the gas-phase reaction AlCl3(AsH3) → AlCl3 + AsH3 by PBE0-D3(BJ) => Al-As bond length to the leaving ligand in the reactant 2.577 Å, total Wiberg-Mayer bond order to the leaving ligand 0.50, relaxed force constant of the dissociating bond 64 N/m, Bader fragment charge of the leaving ligand before dissociation 0.06 e, unrelaxed electronic dissociation energy 106 kJ mol⁻¹
isolated slab with 12 metal-atom layers built from bulk ferroelectric Pca21 Hf0.5Zr0.5O2 in the (011) orientation, polarized along c, alternating planes of hafnium and zirconium, F⁻ attached to the positive face and fluorine substituted for oxygen on the negative face, 1 of each per 37 Å² by r²SCAN+rVV10 (remark: not checked against measurements; the k-mesh can miss a band edge) => ionisation energy of the positively polarised face 8.28 eV, ionisation potential at the negatively polarised face 6.09 eV, EA (positive polar face) 4.32 eV, EA of the negatively polarized surface 2.13 eV, computed bandgap (counting any surface states) 4.0 eV
Ga2O3 in the amorphous phase, Ga atom (bonded to 4 O and 1 H; to 4 O without the defect; 1.87 Å from the defect) at an O vacancy holding two H (charge 0; as two H on metals; the missing O was bonded to 3 Ga; nearest metals Ga at 1.6 Å, Ga at 1.8 Å, Ga at 2.7 Å, Ga at 2.8 Å and Ga at 3.4 Å) by r²SCAN (remark: not checked against measurements; a learned potential made the glass; with the core hole its sign may differ) => Ga 1s XPS binding energy shift (initial-state approximation) referenced to the mean of all Ga sites in the defect-free film 0.59 eV, defect-induced initial-state shift in the Ga 1s binding energy of the same atom 0.07 eV
monoclinic zirconium oxide, Mg_Zr, defect charge of 0 by r²SCAN => Bader charge on a single O atom at 2.4 Å from the defect centre -1.36 e, Bader charge on a single Zr atom at 3.2 Å from the defect centre 2.66 e, average partial charge from Bader analysis of 2 zirconium atoms 3.4 Å away from the defect center 2.66 e, average partial charge from Bader analysis of 2 zirconium atoms 3.5 Å away from the defect center 2.67 e, Bader charge on a single O atom at 3.5 Å from the defect centre -1.30 e, Bader charge on a single Zr atom at 3.6 Å from the defect centre 2.66 e
short-circuited RuO2(101)/GaN(0001)/RuO2(101) capacitor with a wurtzite film and O-terminated electrodes, rutile RuO2 strained onto a monodomain film 8 cation planes thick by r²SCAN+rVV10 (remark: not checked against measurements) => algebraically smaller principal strain of the electrode made commensurate with the film (compression negative) -5.2 %, highest eigenvalue of the in-plane strain tensor of the electrode matched to the film (tension positive) 1.1 %
BiCuBa (space group P63/mmc), geometry optimized at the r²SCAN level by PBEsol + Boltzmann transport with a constant mean free path (remark: not checked against measurements; without dispersion, so weakly bound layers or chains may lie too far apart; its Fermi surface is small, so slight doping could change this greatly; it has a gap, or nearly one, in some functional, so may be no metal) => transverse Lorentz-force magnetoresistance Δρ/ρ (mean over three axes, B × MFP = 100 T nm) 3.1 %, transverse Lorentz-force magnetoresistance Δρ/ρ (mean over three axes, B × MFP = 1000 T nm) 170 %, longitudinal orbital MR ratio [ρ(B) − ρ(0)]/ρ(0) at Bℓ = 100 T nm, three-axis mean 0.12 %, longitudinal orbital MR ratio [ρ(B) − ρ(0)]/ρ(0) at Bℓ = 1000 T nm, three-axis mean 1.7 %
amorphous In-Ga-Zn-O (In:Ga:Zn = 3:1:2), O atom (bonded to 2 In and 1 Zn; 3.58 Å from the defect) at interstitial H (charge +1; as a hydroxyl; nearest metals Zn at 2.4 Å, In at 2.7 Å, In at 2.7 Å, In at 2.7 Å and Ga at 3.4 Å) by r²SCAN (remark: such values missed their lab check; a learned potential made the glass) => ¹⁷O quadrupolar coupling constant C_Q 3.31 MHz, asymmetry parameter η of the electric field gradient tensor 0.63
gaseous Al(allyl)3, name: tris(allyl)aluminium by ωB97M-V//ωB97X-D3(BJ) (remark: not checked against measurements) => vertical ionisation energy (VIE) 8.28 eV, adiabatic ionisation energy to the rearranged cation 7.64 eV, AEA with rearrangement upon electron attachment 0.27 eV, vertical electron detachment energy of the rearranged anion 1.32 eV